Calculated properties

When Si(OH)3(CH3) + H3PO4 → Si(OH)2(CH3)(OP(O)(OH)2) + H2O in water (undissociated solutes at 1 mol L⁻¹ in pure water, no explicit solvent molecules) is calculated with r²SCAN-D4/SMD//B3LYP-D4 (remark: checked against only a few measurements), the free-energy change ΔG from reactants to products at 25 °C is 1.5 kJ mol⁻¹.
When the reaction H2O2 + GeH2(OH)(SnH3) → H2O + GeH2(OH)(OSnH3) in aqueous solution (undissociated solutes at 1 mol L⁻¹ in pure water, no explicit solvent molecules) is calculated with PBE0-D3(BJ)/SMD//B3LYP-D4 (remark: checked against only a few measurements), the free-energy change ΔG from reactants to products at 25 °C is -341.7 kJ mol⁻¹.